DFT results

near-interfacial germanium vacancy in a SiO2/Si0.75Ge0.25 heterostructure ((001) orientation, Si0.75Ge0.25 strained to match Si), 6.3 Å from interface 1 on the Si0.75Ge0.25 side, at a site with 1 Ge and 3 Si nearest neighbours / HISS (remark: one site in one model; shallow levels aren't counted; a nearby site is lower; a lower state of another sort isn't counted) / equilibrium trap charge state with the Fermi level at E_v of Si0.75Ge0.25: 1 e / equilibrium charge state with E_F at the conduction band edge of Si0.75Ge0.25: -2 e
Si dangling bond (backed by two Si and one Ge) with N in place of the Si near the interface of HfO2/SiO2 on Si0.75Ge0.25(001) strained to Si, 0.5 Å beneath interface 1 in Si0.75Ge0.25, upper (001) Si0.75Ge0.25–SiO2 interface / TASK (remark: one site in one model; shallow levels aren't counted) / equilibrium trap charge state with the Fermi level at E_v of Si0.75Ge0.25: 0.00 e / equilibrium charge state with E_F at the conduction band edge of Si0.75Ge0.25: -1 e
interstitial H near the strained-Si0.75Ge0.25/Si(001) interface (pseudomorphic), interface 1, 1.3 Å deep in Si, 2 bonded Si neighbours when charged +1, 1 when charged -1 / TASK (remark: one site in one model; shallow levels aren't counted) / equilibrium trap charge state with the Fermi level at E_v of Si0.75Ge0.25: 1 e / equilibrium charge state with E_F at the conduction band edge of Si0.75Ge0.25: -1 e